crystal, space group, case, theory, remark, result
LaPd2SbP, Cmme, "Ag atom occupying a Pd lattice site (AgPd) (5-fold site), 1 in 12", WC, -, average DOS within approximately ±0.4 eV of the Fermi level 0.404 states/eV per atom
PbRu2ZrO6, R3, "Ga substituting for Pb, 1 in 4", vdW-DF2, -, average DOS within approximately ±0.4 eV of the Fermi level 0.538 states/eV per atom; spin polarization near the Fermi level -38.10 %; total spin magnetic moment of the cell 6.922 μB; maximum site-projected spin moment 0.911 μB
Rh-Co-Al compound RhCoAl2, Fm-3m, "Ru atom occupying a Co lattice site (RuCo), 1 in 8", r2SCAN+rVV10, -, average DOS within approximately ±0.4 eV of the Fermi level 0.297 states/eV per atom
θ-tantalum nitride, -, "Mo atom occupying a Ta lattice site (MoTa), 1 in 18", MS1, -, average DOS within approximately ±0.4 eV of the Fermi level 0.079 states/eV per atom
Co2B, I4/mcm, "Ge substituting for Co, 1 in 16", r2SCAN, -, average DOS within approximately ±0.4 eV of the Fermi level 0.612 states/eV per atom; spin polarization near the Fermi level -56.20 %; total spin magnetic moment of the cell 17.34 μB; maximum site-projected spin moment 1.563 μB
tantalum nickel telluride (TaNi2Te3), -, free-standing 2D crystal, r2SCAN, -, average DOS within approximately ±0.4 eV of the Fermi level 0.501 states/eV per atom
Au-Ag compound Au3Ag2, P4/m, -, r2SCAN, -, average DOS within approximately ±0.4 eV of the Fermi level 0.246 states/eV per atom
scandium hafnium palladium germanide (Sc2HfPd3Ge3), Amm2, "neutral Sc-on-Pd antisite defect (ScPd) (4-fold site), 36-atom cell", r2SCAN, -, average DOS within approximately ±0.4 eV of the Fermi level 0.482 states/eV per atom
BaScSi, P4/nmm, -, mBEEF, -, average DOS within approximately ±0.4 eV of the Fermi level 0.772 states/eV per atom
zirconium chromium nitride (Zr6CrN7), R-3m, "neutral Zr-site vacancy (VZr) (site 2 of 3), 42-atom cell", PBEsol, doubtful: it relaxed to a cell whose proportions differ from the given one's by over 8%, average DOS within approximately ±0.4 eV of the Fermi level 0.273 states/eV per atom; spin polarization near the Fermi level -15.22 %; total spin magnetic moment of the cell 5.902 μB; maximum site-projected spin moment 1.884 μB
scandium telluride (ScTe2), C2/m, -, LDA, -, average DOS within approximately ±0.4 eV of the Fermi level 0.379 states/eV per atom
Ca-Ag-Zn compound CaAgZn4, F-43m, "neutral Ca-on-Ag antisite defect (CaAg), 24-atom cell", LDA+SOC, -, average DOS within approximately ±0.4 eV of the Fermi level 0.369 states/eV per atom
BaRhSbF, P4/nmm, -, PBEsol, -, average DOS within approximately ±0.4 eV of the Fermi level 0.473 states/eV per atom
B2 NiMn, Pm-3m, "Bi substituting for Ni, 25% Bi", HISS, doubtful, average DOS within approximately ±0.4 eV of the Fermi level 0.196 states/eV per atom; spin polarization near the Fermi level 17.30 %; total spin magnetic moment of the cell 19.34 μB; maximum site-projected spin moment 4.357 μB
Sr4TiRuO8, Cmmm, -, PBEsol, -, average DOS within approximately ±0.4 eV of the Fermi level 0.266 states/eV per atom; spin polarization near the Fermi level -86.18 %; ΔH_mix relative to Sr2TiO4 (I4/mmm) and Sr2RuO4 (I4/mmm) -0.520 meV atom⁻¹
magnesium zirconium nitride (MgZr3N), Cmcm, "Ta atom occupying a Zr lattice site (TaZr) (15-fold site), 1 in 18", r2SCAN-L, -, average DOS within approximately ±0.4 eV of the Fermi level 0.646 states/eV per atom